Computed values

Compound & Space group & Case & Functional & Substitution energy [eV] \\
\hline
Zn$_8$S$_3$Se$_3$Te$_2$ & P3m1 & Bi$_{\mathrm{Te}}$ (site 1 of 2), 1-in-6 replacement & r2SCAN+D3(BJ)-ATM & 2.0 \\